Computed values

CdCl₈Li₄Na₂ (space group #139)
functional: DFT-LDA
remark: doubtful: it includes the strain energy of another functional's geometry
energy of mixing from Na6CdCl8 and Li6CdCl8 in the Fm-3m structure: 24.82 meV/atom